Simulation summary

We ran HSE on ZrTe (zirconium monotelluride) (P$\bar{6}$m2) (ε$_{biax}$ = +2.4% in the (10$\bar{1}$0) plane, all other strains zero) (remark: without LO-TO splitting) and found that its top optical phonon is 197 cm⁻¹.
When Sc5GaN6 (Pmmm) is calculated with PET-OMAD-S (machine-learned potential), the energy of formation is -1.75 eV per atom.
We ran r²SCAN on SrPdO3 (C2/m) and found that its energy of formation is -1.61 eV per atom.
We ran r²SCAN on monoclinic Mg4STe2Se (Pm) and found that its highest zone-centre vibration of the computed cell is 328.3 cm⁻¹ and its energy of mixing from Mg4STe3 and Mg4SSe3 in the Amm2 structure is 17.82 meV/atom.
We ran mBJ on YAuSe2 (R-3m) and found that its hole mass (harmonic mean over directions) is 0.501 m_e.
When Sn$_{5}$Sr (P6/mmm) is calculated with HSE, the energy of formation is -0.21 eV per atom.
When C$_{2}$Cr$_{2}$Sr (I4/mmm) is calculated with r²SCAN, the net moment is 0.80 μB per atom.
When BaHfN$_{2}$ (P4/nmm) is calculated with HSE, the energy of formation is -1.40 eV per atom.